Task: estimate the r2SCAN+U result for RbMnF4 (P21/c).
Answer: specific heat cv at 298 K 0.595 J/(g K)

Q: What does r2SCAN+U give for Sr6YCr(BO3)6 (R-3)?
A: The specific heat cv at 298 K is 0.528 J/(g K).

Q: What does r2SCAN give for NaYMgWO6 (P21)?
A: The specific heat cv at 298 K is 0.458 J/(g K).

Task: estimate the r2SCAN result for Ba3Ga(BO3)3 (R-3).
Answer: specific heat cv at 298 K 0.415 J/(g K)

Q: What does r2SCAN+U give for InV2O6 (P-1)?
A: The specific heat cv at 298 K is 0.529 J/(g K).

Task: estimate the r2SCAN result for MgBeSi2P4 (I-4).
Answer: specific heat cv at 298 K 0.744 J/(g K)

Q: What does r2SCAN give for G-La2Si2O7?
A: The specific heat cv at 298 K is 0.431 J/(g K).

Task: estimate the r2SCAN result for Sr3MnN3 (Cmcm).
Answer: specific heat cv at 298 K 0.408 J/(g K)

Task: estimate the r2SCAN+U result for Sr3ZnCoO6 (C2/c).
Answer: specific heat cv at 298 K 0.467 J/(g K)

Q: What does r2SCAN give for GeO (P212121)?
A: The specific heat cv at 298 K is 0.465 J/(g K).

Q: What does r2SCAN+rVV10 give for CaMg2Bi2 (P-3m1)?
A: The specific heat cv at 298 K is 0.235 J/(g K).

Task: estimate the r2SCAN result for Sr3Ge2B6O16 (P-1).
Answer: specific heat cv at 298 K 0.555 J/(g K)

Q: What does r2SCAN give for wolframite-type ScTaO4 (P2/c)?
A: The specific heat cv at 298 K is 0.385 J/(g K).

Q: What does r2SCAN+rVV10 give for SrAgBiSe3 (P21/m)?
A: The specific heat cv at 298 K is 0.228 J/(g K).

Q: What does r2SCAN+rVV10 give for CsAgBr2 (P4/nmm)?
A: The specific heat cv at 298 K is 0.246 J/(g K).

Q: What does r2SCAN give for AgGa5Se4S4 (P-42m)?
A: The specific heat cv at 298 K is 0.357 J/(g K).

Task: estimate the r2SCAN result for Cu2O(SeO3) (P213).
Answer: specific heat cv at 298 K 0.503 J/(g K)

Q: What does r2SCAN give for K2AlF5 (P4/mmm)?
A: The specific heat cv at 298 K is 0.832 J/(g K).

Task: estimate the r2SCAN+U result for BaFe2O4 (Cmc21).
Answer: specific heat cv at 298 K 0.442 J/(g K)

Q: What does r2SCAN give for MgSiF6 (R-3)?
A: The specific heat cv at 298 K is 0.878 J/(g K).

Q: What does r2SCAN give for BaCa(CO3)2 (P21/m)?
A: The specific heat cv at 298 K is 0.545 J/(g K).

Task: estimate the r2SCAN result for BeSnN2 (Pna21).
Answer: specific heat cv at 298 K 0.414 J/(g K)

Task: estimate the r2SCAN result for wurtzite-stannite Cu2HgSiS4.
Answer: specific heat cv at 298 K 0.366 J/(g K)

Task: estimate the r2SCAN+U result for Li2NiW2O8 (P-1).
Answer: specific heat cv at 298 K 0.416 J/(g K)

Task: estimate the r2SCAN+rVV10 result for AgCu2TaSe4 (P-42m).
Answer: specific heat cv at 298 K 0.259 J/(g K)

Task: estimate the r2SCAN result for NaErO2 (R-3m).
Answer: specific heat cv at 298 K 0.378 J/(g K)

Task: estimate the r2SCAN+rVV10 result for α-Mg3Bi2.
Answer: specific heat cv at 298 K 0.243 J/(g K)

Task: estimate the r2SCAN result for AgAlSeS (Cc).
Answer: specific heat cv at 298 K 0.366 J/(g K)

Task: estimate the r2SCAN result for PdB2O4 (I-42d).
Answer: specific heat cv at 298 K 0.475 J/(g K)

Q: What does r2SCAN give for KYP2O7 (P21/c)?
A: The specific heat cv at 298 K is 0.613 J/(g K).

Task: estimate the r2SCAN+rVV10 result for K2AgP (Cmcm).
Answer: specific heat cv at 298 K 0.441 J/(g K)

Q: What does r2SCAN give for K5Hf2F13 (C2/m)?
A: The specific heat cv at 298 K is 0.547 J/(g K).